First-principles data

We ran r²SCAN on Mg2 Ni3 Sn1 (R-3m) and found that its product of resistivity and electron mean free path along the least favourable axis is 23.1 ×10⁻¹⁶ Ω m².
When LaEuPd4P4 (P4/mmm) is calculated with r²SCAN, the product of resistivity and electron mean free path along the least favourable axis is 18.6 ×10⁻¹⁶ Ω m².
When Ge1 Si2 Sr5 (I4/mcm) is calculated with r²SCAN, the product of resistivity and electron mean free path along the least favourable axis is 483 ×10⁻¹⁶ Ω m².
We ran r²SCAN on Al1 Hf2 Mn1 (P4/mmm) and found that its product of resistivity and electron mean free path along the least favourable axis is 36.5 ×10⁻¹⁶ Ω m².
When Al2 Fe1 Ni1 Pd2 Ti2 (P-4m2) is calculated with r²SCAN, the product of resistivity and electron mean free path along the least favourable axis is 13.7 ×10⁻¹⁶ Ω m².
When Nb1 Ru2 Si2 Zr1 (Pm) is calculated with r²SCAN, the product of resistivity and electron mean free path along the least favourable axis is 51.9 ×10⁻¹⁶ Ω m².
When Sr4Sn2N (I41/amd) is calculated with r²SCAN, the product of resistivity and electron mean free path along the least favourable axis is 119 ×10⁻¹⁶ Ω m² and the transport spin polarization is 17 %.
We ran r2SCAN+rVV10 on Cu1 In1 Te2 (R3m) and found that its product of resistivity and electron mean free path along the least favourable axis is 324 ×10⁻¹⁶ Ω m².
When Au1 Co1 Mn2 (P4/mmm) is calculated with r²SCAN, the product of resistivity and electron mean free path along the least favourable axis is 56.0 ×10⁻¹⁶ Ω m².
When SrAgZn2 (Pmn21) is calculated with r²SCAN, the product of resistivity and electron mean free path along the least favourable axis is 52.0 ×10⁻¹⁶ Ω m².
We ran r²SCAN on As1 Rh4 Zn3 (P4/mmm) and found that its product of resistivity and electron mean free path along the least favourable axis is 21.9 ×10⁻¹⁶ Ω m².
When Cr1 Fe2 Ni9 (P4/mmm) is calculated with r²SCAN, the product of resistivity and electron mean free path along the least favourable axis is 12.7 ×10⁻¹⁶ Ω m² and the transport spin polarization is 30 %.
When Cu2Au12Zn5 (C2/m) is calculated with r²SCAN, the product of resistivity and electron mean free path along the least favourable axis is 16.8 ×10⁻¹⁶ Ω m².
We ran r²SCAN on Ir2 Mg2 Si3 (C2/m) and found that its product of resistivity and electron mean free path along the least favourable axis is 27.4 ×10⁻¹⁶ Ω m².
We ran r²SCAN on TiPtZn (P63/mmc) and found that its product of resistivity and electron mean free path along the least favourable axis is 19.7 ×10⁻¹⁶ Ω m².
When Fe1 Se2 Y6 (P-62m) is calculated with r²SCAN, the product of resistivity and electron mean free path along the least favourable axis is 79.0 ×10⁻¹⁶ Ω m² and the transport spin polarization is -20 %.